DFT results

1. a free-standing (101) film of 8 cation layers cut from polar orthorhombic (Pca21) HfO2, polar axis c, with 1 HF taken up on each face per 36 Å² cell: r2SCAN+rVV10 (remark: not checked against measurements) mean bond length of F bound to 1 cation (at the polarization's negative face) 1.92 Å, mean Bader charge of F bound to 1 cation (at the polarization's negative face) -0.70 e, mean cation–O bond length for 3-coordinate O on the negatively polarized surface 2.09 Å, average partial charge (Bader) of O with cation coordination number 3 at the negative polar surface -1.30 e, average M–OH bond length for OH attached to 1 metal center at the P− surface 1.92 Å, mean q_Bader of OH bound to 1 cation (P− surface) -0.60 e
2. an O vacancy holding two H in amorphous In-Zn oxide (In:Zn = 5:1), mean over sites: HSE (remark: a learned potential made the glass; not checked against measurements) E_a,min of a single metal-to-metal H hop, q = 0 0.71 eV
3. Si–H oxidation in Si(SiH₃)₃–H (Si cluster model) by H₂O₂(aq), 3 additional explicit water molecules, 1 M etchant, stepwise oxidation: ωB97M-V/C-PCM//B3LYP-D4 (remark: this method missed its lab check; the change with temperature is unreliable) log10 of the pseudo-first-order Eyring rate constant per bond in s⁻¹ at 80 °C and 1 mol/L etchant -11.5
4. rhombohedral indium gallium zinc oxide (ZnInGaO₄) [R3m], arsenic substituting for oxygen, Wyckoff 3a site, coordinated by 1 Ga and 3 Zn, mean neighbour distance 1.98 Å: DD-RSH-CAM (remark: this charge state isn't settled) shortest As–O separation, defect charge +5 1.78 Å, As off-site displacement, q = +5 1.83 Å, shortest As–Ga separation, defect charge 0 2.33 Å, As off-site displacement, q = 0 0.22 Å, shortest As–Zn separation, defect charge -1 2.28 Å, As off-site displacement, q = -1 0.25 Å